Crystal  System  Theory  Remark  Result
reaction SiH3CH3* → CH3* + SiH3* on Si-terminated NiSi2(111) precovered with 5.2 CH3 per nm²  1.15 nm² cell  harmonic transition-state theory on rev-vdW-DF2  this method missed its lab check on clean surfaces' barriers  log10(k$_{1}$/s⁻¹), forward step, T = 200 °C -7.9; log10(k$_{1}$/s⁻¹), forward step, T = 300 °C -4.6; log10(k$_{1}$/s⁻¹), forward step, T = 400 °C -2.2; log10 of the reverse rate constant in s⁻¹ at 300 °C, per site at unit coverages -6.5; log10 of the probability of reaction per impinging gas molecule at 300 °C, provided the layer does not block it -17.4
the reaction BH3* → BH2* + H* on Rh(211) precovered with 10.3 B per nm²  1.07 nm² cell  harmonic transition-state theory on optB88-vdW//rev-vdW-DF2  the same calculation in rev-vdW-DF2 missed its lab check on clean surfaces' barriers  log10(k$_{1}$/s⁻¹), forward step, T = 200 °C 10.3; log10(k$_{1}$/s⁻¹), forward step, T = 300 °C 10.9; log10(k$_{1}$/s⁻¹), forward step, T = 400 °C 11.3; log10 of the reverse rate constant in s⁻¹ at 300 °C, per site at unit coverages 6.8; base-10 logarithm of the reactive sticking coefficient at 300 °C 0.0
the reaction SiHCl3* → SiHCl2* + Cl* on Si-terminated tetragonal MoSi2(112) precovered with 5.6 I per nm²  1.24 nm² cell  harmonic transition-state theory on r2SCAN+rVV10//rev-vdW-DF2  the same calculation in rev-vdW-DF2 missed its lab check on clean surfaces' barriers; the surface itself rearranges; the barrier may be too high, as the path starts above the reactants' lowest state; the layer rearranges into a higher form than its reference, and a lower one may exist; the search may have missed a lower arrangement of the layer  log10(k$_{1}$/s⁻¹), forward step, T = 200 °C -10.1; log10(k$_{1}$/s⁻¹), forward step, T = 300 °C -6.3; log10(k$_{1}$/s⁻¹), forward step, T = 400 °C -3.6
PH$_{3}$* → PH$_{2}$* + H* on the Al-terminated NiAl(100) surface  -  harmonic transition-state theory on RPBE//rev-vdW-DF2  -  log10(k$_{1}$/s⁻¹), forward step, T = 200 °C 9.2; log10(k$_{1}$/s⁻¹), forward step, T = 300 °C 9.7; log10(k$_{1}$/s⁻¹), forward step, T = 400 °C 10.1; log10 of the reverse rate constant in s⁻¹ at 300 °C, per site at unit coverages 0.1; base-10 logarithm of the reactive sticking coefficient at 300 °C -2.0
the reaction Mo(acac)2* → Mo(CH3C(O)CHC(CH2)O)(acac)* + H* on Mo(111)  acac: acetylacetonate  harmonic transition-state theory on RPBE//rev-vdW-DF2  -  log10(k$_{1}$/s⁻¹), forward step, T = 200 °C 8.9; log10(k$_{1}$/s⁻¹), forward step, T = 300 °C 9.7; log10(k$_{1}$/s⁻¹), forward step, T = 400 °C 10.3; log10 of the reverse rate constant in s⁻¹ at 300 °C, per site at unit coverages 7.1
surface dissociation step AlH$_{3}$F* + * → AlH$_{2}$F* + H* on Al/Ru-terminated RuAl(110)  -  harmonic transition-state theory on optB88-vdW//rev-vdW-DF2  the same calculation in rev-vdW-DF2 missed its lab check on barriers; the barrier may be too low, as DFT didn't follow the whole path  log10(k$_{1}$/s⁻¹), forward step, T = 200 °C 12.6; log10(k$_{1}$/s⁻¹), forward step, T = 300 °C 12.8; log10(k$_{1}$/s⁻¹), forward step, T = 400 °C 12.8; log10 of the reverse rate constant in s⁻¹ at 300 °C, per site at unit coverages 4.6
reaction Ta((CH3)3CN)(N(CH3)2)2(NH2)* → Ta((CH3)3CN)(N(CH3)2)2(NH)* + H* on N-terminated ε-TaN(10-11)  -  harmonic transition-state theory on rev-vdW-DF2  this method missed its lab check on barriers  log10(k$_{1}$/s⁻¹), forward step, T = 200 °C 3.5; log10(k$_{1}$/s⁻¹), forward step, T = 300 °C 5.2; log10(k$_{1}$/s⁻¹), forward step, T = 400 °C 6.4
SiH$_{3}$CH$_{3}$* → SiH$_{2}$CH$_{3}$* + H* on Ta-precovered, Si-terminated TaSi$_{2}$(10$\bar{1}$2) (17.7 Ta/nm²)  1.53 nm² cell  harmonic transition-state theory on rev-vdW-DF2  this method missed its lab check on clean surfaces' barriers; it may split as it lands; the layer has a lower arrangement that the search missed; further bonds break past the saddle  log10(k$_{1}$/s⁻¹), forward step, T = 200 °C 10.0; log10(k$_{1}$/s⁻¹), forward step, T = 300 °C 10.6; log10(k$_{1}$/s⁻¹), forward step, T = 400 °C 10.9